Q³ α-cristobalite SiO₂(101) surface (4.9 SiOH nm⁻²), band of the Si-O stretch of OH bonded to Si (mixed with the motion of the slab's own bonds; bend of OH bonded to Si; 5 modes per cell) at the reacting site before the step O-Hf(C5H5)(OH)2* + H2O → O-Hf(OH)3* + CpH (earlier: HfCp(NMe2)3 binds at O-H and loses NMe2 as HNMe2, then H2O replaces the grafted group's NMe2 with OH, releasing HNMe2 (twice)), 1.6 nm² per periodic cell | rev-vdW-DF2 | average length of the stretching bonds: 1.639 Å